Calculated properties

1. orthorhombic ordered CoNiAs1.5P0.5 (Pmm2), at 20 GPa: revTPSS N(E) within ~0.2 eV of EF 0.530 states/eV per atom
2. hexagonal Ni4MgSi (P-6m2): revTPSS N(E) within ~0.2 eV of EF 0.622 states/eV per atom
3. trigonal LuTiSeO6 (P312), at 4 GPa: DFT (PBE) (remark: doubtful: the average over energy may be far from the value at the Fermi level itself, and can even change the other way) N(E) within ~0.2 eV of EF 0.486 states/eV per atom
4. RhPd2 (C2/m), -1.5% uniaxial strain along [100]: DFT (PBE) N(E) within ~0.2 eV of EF 1.978 states/eV per atom, strain energy per atom 1.923 meV atom⁻¹, applied uniaxial stress (σ > 0 for tension) -3.076 GPa
5. hexagonal ErGa2 (P6/mmm), (10-10) plane strained biaxially by +0.5%: DFT (PBEsol) N(E) within ~0.2 eV of EF 3.313 states/eV per atom, mean Fermi speed 0.904 10⁵ m/s, degree of spin polarisation around EF -85.67 %, maximum local spin moment 2.466 μ_B, strain energy per atom 44.24 meV atom⁻¹, average in-plane stress (tensile positive) 0.754 GPa
6. tetragonal NbPtAl2 (I-4m2), using the NbNiAl2 cell parameters: r2SCAN meta-GGA N(E) within ~0.2 eV of EF 0.797 states/eV per atom, mean Fermi speed 3.154 10⁵ m/s
7. hexagonal Ni4Bi3Sb (P-6m2), ε = +3% along [1-100], all other strain components zero: DFT (PBEsol) N(E) within ~0.2 eV of EF 0.663 states/eV per atom, strain energy per atom 7.486 meV atom⁻¹, applied uniaxial stress (σ > 0 for tension) 4.395 GPa
8. monoclinic SnSi4CGe4 (Cm): PBEsol+SOC N(E) within ~0.2 eV of EF 0.077 states/eV per atom
9. rhombohedral ordered Si0.5Ge0.3Sn0.2 (R3m), (0001) biaxial strain, ε∥ = +1.5%, ε⊥ = 0: DFT (PBEsol) N(E) within ~0.2 eV of EF 0.046 states/eV per atom
10. rutile vanadium dioxide (P42/mnm), (001) biaxial strain, ε∥ = +1%, ε⊥ = 0: r2SCAN meta-GGA (remark: doubtful) N(E) within ~0.2 eV of EF 0.860 states/eV per atom, strain energy per atom 3.133 meV atom⁻¹, average in-plane stress (tensile positive) 5.618 GPa
11. ZrTiSnTe6, 2D slab: DFT (PBE) N(E) within ~0.2 eV of EF 0.431 states/eV per atom
12. hexagonal ThCu2H2 (P6/mmm): MS2 N(E) within ~0.2 eV of EF 0.471 states/eV per atom
13. hexagonal CaZn2 (P6/mmm), (0001) plane strained biaxially by -2%: DFT (PBE) N(E) within ~0.2 eV of EF 0.672 states/eV per atom, mean Fermi speed 6.304 10⁵ m/s, average in-plane stress (tensile positive) -1.199 GPa
14. tetragonal Au4VO4 (I-42m): DFT-LDA N(E) within ~0.2 eV of EF 0.360 states/eV per atom
15. monoclinic Ti5CN4 (C2/m), (001) plane strained biaxially by -1%: DFT (PBEsol) N(E) within ~0.2 eV of EF 0.344 states/eV per atom, strain energy per atom 4.010 meV atom⁻¹, average in-plane stress (tensile positive) -6.837 GPa
16. tetragonal ScHfCu2 (P4/mmm), ε = +1% along [100], all other strain components zero: DFT (PBE) N(E) within ~0.2 eV of EF 1.152 states/eV per atom, strain energy per atom 0.721 meV atom⁻¹, applied uniaxial stress (σ > 0 for tension) 1.235 GPa
17. tetragonal copper scandium oxide (P4/mmm): DFT-LDA N(E) within ~0.2 eV of EF 0.288 states/eV per atom, mean Fermi speed 5.506 10⁵ m/s
18. trigonal Ti4In2CN (P-3m1), under uniaxial strain of +3% in the [11-20] direction: DFT (PBEsol) N(E) within ~0.2 eV of EF 0.387 states/eV per atom, strain energy per atom 9.548 meV atom⁻¹, applied uniaxial stress (σ > 0 for tension) 7.168 GPa
19. Mo2NbN3 (P-6): revTPSS N(E) within ~0.2 eV of EF 0.799 states/eV per atom
20. C15 SrPd2: RPBE N(E) within ~0.2 eV of EF 0.396 states/eV per atom
21. V2MoS6, 2D slab, using the W2MoS6 cell parameters: DFT (PBEsol) N(E) within ~0.2 eV of EF 0.430 states/eV per atom
22. beta-Bi2Pd: MS2 N(E) within ~0.2 eV of EF 0.436 states/eV per atom
23. trigonal NbMo2CN2 (P3m1): DFT (PBE) N(E) within ~0.2 eV of EF 0.332 states/eV per atom
24. NiAs-type titanium monosulfide: DFT (PBE) N(E) within ~0.2 eV of EF 0.561 states/eV per atom